| Compound | System | Theory | Remark | IR band intensity per simulation cell (sum over both field directions parallel to the surface) [km/mol] |
|---|---|---|---|---|
| α-cristobalite SiO2(101) with 4.9 NH2 per nm² | band of the C-C stretch of CH3 bonded to C (mixed with the N-C stretch of CH3 bonded to N; the higher in wavenumber of 2 such; 2 modes per cell) at the reacting site after the step N-H* + Hf(NEtMe)4 → N-Hf(NEtMe)3* + HNEtMe, 1.6 nm² cell | DFT-PBEsol | not checked against measurements; one of several forms of this termination; the product may have lower forms; rough, from few k-points | 130 |